DFT results

monoclinic Cd2 Mg1 S3 Te1 Zn1 (Pm, #6), neutral Cd antisite on the Zn site, 32-atom supercell, referenced to the pure elements by DFT-r2SCAN -> formation energy 0.37 eV
rhombohedral Ga2 N1 P1 (R3m, #160), neutral interstitial Li, 28-atom supercell, referenced to the pure elements by DFT-PBEsol -> formation energy 0.25 eV
monoclinic Mg1 O4 Zn3 (Pm, #6), neutral Zn vacancy (site 2 of 3), 32-atom supercell, referenced to the pure elements by DFT-PBEsol -> formation energy 5.85 eV
tetragonal Co1 Ni1 Si4 (P4/mmm, #123), neutral Ni antisite on the Co site, 24-atom supercell, referenced to the pure elements by DFT-PBEsol -> formation energy 0.44 eV
hexagonal mercury(II) oxide (P3₁21, #152), neutral interstitial H, 24-atom supercell, O-rich conditions by PBE+D3(BJ) -> formation energy -0.27 eV
trigonal Nb1 Se3 Te1 W1 (P3m1, #156), neutral interstitial O, 24-atom supercell, referenced to the pure elements by PBE+D3(BJ) -> formation energy -0.73 eV
NiAs-type rhodium monotelluride, neutral Rh antisite on the Te site, 32-atom supercell, Rh-rich conditions by DFT-PBE (remark: doubtful: it includes the strain energy of another functional's geometry) -> formation energy 0.58 eV
tetragonal Al2 Ga1 In1 N4 (I-4, #82), neutral Ga vacancy, 40-atom supercell, referenced to the pure elements by DFT (LDA) -> formation energy 7.99 eV
monoclinic Mo1 S1 Te1 (Cm, #8), neutral S vacancy (site 3 of 3), 27-atom supercell, referenced to the pure elements by rVV10 -> formation energy 3.37 eV
W3MoS8 (Pmm2), neutral S-on-W antisite (site 1 of 3), 24-atom cell, from the pure elements by DFT-PBE (remark: doubtful: it includes the strain energy of another functional's geometry) -> formation energy 6.11 eV
trigonal zinc silicon nitride (P3m1, #156), neutral Si vacancy, 36-atom supercell, referenced to the pure elements by PET-OMat-S (machine-learned potential) -> formation energy 4.99 eV
rhombohedral Al3 In1 O6 (R3, #146), neutral In vacancy, 40-atom supercell, referenced to the pure elements by PET-OMat-S+D3(BJ) (machine-learned potential) -> formation energy 7.72 eV